DFT results

When GePbC (I41md) is calculated with DFT-PBEsol (remark: doubtful: the cell's symmetry or starting geometry may have kept it from a lower structure), the electronic DOS in a window of about ±0.4 eV centered on the Fermi energy is 0.446 states/eV per atom.
When TaNbCo8Cu2 intermetallic (P-4m2) (superlattice with a 2 + 2 repeat) is calculated with DFT-r2SCAN, the electronic DOS in a window of about ±0.4 eV centered on the Fermi energy is 0.955 states/eV per atom, the spin polarization near E_F is -50.83 % and the largest local magnetic moment (spin contribution) is 1.620 Bohr magnetons.
We ran MS-B86bl on Cd2HfAlPd4 intermetallic (P4/nmm) (superlattice with a 2 + 2 repeat) and found that its electronic DOS in a window of about ±0.4 eV centered on the Fermi energy is 0.454 states/eV per atom.
When InGaNAs (P3m1) is calculated with DFT-PBEsol, the electronic DOS in a window of about ±0.4 eV centered on the Fermi energy is 0.101 states/eV per atom.
When the barium strontium indium arsenide BaSr3In4As4 (I4mm) is calculated with DFT-r2SCAN, the electronic DOS in a window of about ±0.4 eV centered on the Fermi energy is 0.286 states/eV per atom.
We ran DFT (LDA) on Fe4Ni2AlGa (P-4m2) (2 + 2 superlattice) and found that its electronic DOS in a window of about ±0.4 eV centered on the Fermi energy is 0.781 states/eV per atom, its spin polarization near E_F is -32.17 % and its largest local magnetic moment (spin contribution) is 2.566 Bohr magnetons.
When monoclinic CoGe is calculated with SCAN+rVV10, the electronic DOS in a window of about ±0.4 eV centered on the Fermi energy is 0.585 states/eV per atom.
We ran DFT-HSE06 on the zirconium tantalum carbide ZrTaC2 (R-3m) (superlattice with a 1 + 1 repeat) and found that its electronic DOS in a window of about ±0.4 eV centered on the Fermi energy is 0.226 states/eV per atom, its G_H is 218.5 GPa, its Young's modulus (Voigt–Reuss–Hill average) is 525.3 GPa, its polycrystalline Poisson's ratio ν (Hill average) is 0.202, its longitudinal acoustic velocity (polycrystalline average) is 7.509 km/s and its S-wave velocity of the polycrystalline material is 4.588 km/s.
We ran DFT (LDA) on Ti2TaNb intermetallic (Pmm2) (superlattice with a 1 + 1 repeat) and found that its electronic DOS in a window of about ±0.4 eV centered on the Fermi energy is 1.487 states/eV per atom.
We ran DFT-PBEsol on TiCu2Al intermetallic (P4/mmm) and found that its electronic DOS in a window of about ±0.4 eV centered on the Fermi energy is 0.630 states/eV per atom, its spin polarization near E_F is 2.19 % and its largest local magnetic moment (spin contribution) is 0.451 Bohr magnetons.
We ran SCAN on CuAl2Ru2 intermetallic (P4/m) (superlattice with a 1 + 1 repeat) and found that its electronic DOS in a window of about ±0.4 eV centered on the Fermi energy is 0.595 states/eV per atom.
We ran r2SCAN+SOC on Au4AgIn intermetallic (Cmmm) and found that its electronic DOS in a window of about ±0.4 eV centered on the Fermi energy is 0.290 states/eV per atom.
When Ti4Cu3Ni3 intermetallic (Cmmm) (superlattice with a 1 + 1 repeat) is calculated with DFT-HSE06, the electronic DOS in a window of about ±0.4 eV centered on the Fermi energy is 0.354 states/eV per atom, the spin polarization near E_F is 18.99 % and the largest local magnetic moment (spin contribution) is 0.923 Bohr magnetons.
We ran DFT-r2SCAN on MoWIrPt5 (Cm) (2 + 2 superlattice) and found that its electronic DOS in a window of about ±0.4 eV centered on the Fermi energy is 0.736 states/eV per atom.
When the tantalum sulfide Ta2S (P4/nmm) is calculated with HSE06+D3(BJ), the electronic DOS in a window of about ±0.4 eV centered on the Fermi energy is 0.371 states/eV per atom.
We ran BEEF-vdW on the zirconium tantalum nitride ZrTa2N (P4/nmm) and found that its electronic DOS in a window of about ±0.4 eV centered on the Fermi energy is 0.684 states/eV per atom.
When Rh3Fe intermetallic (P6_3/mmc) is calculated with DFT-r2SCAN, the electronic DOS in a window of about ±0.4 eV centered on the Fermi energy is 1.079 states/eV per atom, the spin polarization near E_F is 5.54 % and the largest local magnetic moment (spin contribution) is 3.352 Bohr magnetons.
When the strontium nickel germanide SrNi2Ge (Pmmn) is calculated with DFT-PBEsol (remark: doubtful: the average over energy may be far from the value at the Fermi level itself, and can even change the other way), the electronic DOS in a window of about ±0.4 eV centered on the Fermi energy is 0.514 states/eV per atom.
When La2Pd4Sb2AsP (P-4m2) (superlattice with a 1 + 1 repeat) is calculated with HISS+SOC, the electronic DOS in a window of about ±0.4 eV centered on the Fermi energy is 0.270 states/eV per atom.
We ran DFT-r2SCAN on the indium gallium aluminum antimonide InGaAl2Sb4 (P222) and found that its electronic DOS in a window of about ±0.4 eV centered on the Fermi energy is 0.352 states/eV per atom.
When ZrTaSeTe3 (P3m1) is calculated with DFT-r2SCAN, the electronic DOS in a window of about ±0.4 eV centered on the Fermi energy is 0.414 states/eV per atom.
When the palladium platinum selenide PdPtSe4 (P2_1/c) (superlattice with a 1 + 1 repeat) is calculated with DFT-PBEsol, the electronic DOS in a window of about ±0.4 eV centered on the Fermi energy is 0.578 states/eV per atom.
When Ti2TaMoGeSi (P4mm) (1 + 1 superlattice) is calculated with vdW-DF3-opt2, the electronic DOS in a window of about ±0.4 eV centered on the Fermi energy is 0.688 states/eV per atom.
We ran rev-vdW-DF2 on ZrMnCoPb (F-43m) (remark: not the ground state) and found that its electronic DOS in a window of about ±0.4 eV centered on the Fermi energy is 1.168 states/eV per atom, its spin polarization near E_F is -54.09 % and its largest local magnetic moment (spin contribution) is 2.942 Bohr magnetons.